DFT results

1. hexagonal CsCdCl3 [P63/mmc, no. 194]: r2SCAN+rVV10 and r2SCAN strongest infrared line 242 cm-1, strongest infrared line's intensity 224 km/mol, total infrared intensity 678 km/mol, highest polar longitudinal frequency 294 cm-1
2. ScPSe2S2 [P-1, no. 2]: r2SCAN+rVV10 (remark: without LO-TO splitting) top optical phonon 583 cm-1
3. Cs2LiNbS4 [P-1, no. 2], negative charge carriers (e⁻): HSE06 + SOC Seebeck coefficient at 900 K (doping 1e+18 per cm³) -756 μV/K, Seebeck coefficient at 900 K (doping 1e+19 per cm³) -557 μV/K, Seebeck coefficient at 900 K (doping 1e+20 per cm³) -360 μV/K, Seebeck coefficient at 900 K (doping 1e+21 per cm³) -168 μV/K
4. MoSeS [P-6m2, no. 187]: r2SCAN+rVV10 and r2SCAN largest shear thickness coupling k2 0.0 %, largest clamped film e31f 0.01 C/m², largest harvesting figure 0 GPa
5. Ba2GeN2 [Cmce, no. 64]: DFT (r2SCAN) rms displacement at 298 K (N, a) 0.146 Å, rms displacement at 298 K (N, b) 0.098 Å, rms displacement at 298 K (N, c) 0.118 Å
6. Cu2InAlSe2S2 [C2, no. 5], negative charge carriers (e⁻): r2SCAN + SOC (remark: The undoped crystal's own electrons and holes change the coefficient by 10 μV/K or more up to 10¹⁸ per cm³ at 900 K, and the second set's often at heavier doping and lower temperature too. Those values hang on the gap, and on giving electrons and holes the same relaxation time. r2SCAN usually makes a gap too narrow. HSE06 gives these bands a gap of 1.71 eV) Seebeck coefficient at 300 K (doping 1e+18 per cm³) -258 μV/K, Seebeck coefficient at 300 K (doping 1e+19 per cm³) -98 μV/K, Seebeck coefficient at 300 K (doping 1e+20 per cm³) -28 μV/K
7. PbPdO2 [Imma]: DFT (r2SCAN) vibrational free energy (50 K) 52 meV/atom, vibrational free energy (100 K) 49 meV/atom, vibrational free energy (200 K) 34 meV/atom, vibrational free energy (298 K) 11 meV/atom, vibrational free energy (600 K) -99 meV/atom, vibrational free energy (1000 K) -301 meV/atom
8. pyrochlore Sm2Zr2O7: DFT (r2SCAN) vibrational free energy (50 K) 59 meV/atom, vibrational free energy (100 K) 57 meV/atom, vibrational free energy (200 K) 46 meV/atom, vibrational free energy (298 K) 26 meV/atom, vibrational free energy (600 K) -70 meV/atom, vibrational free energy (1000 K) -254 meV/atom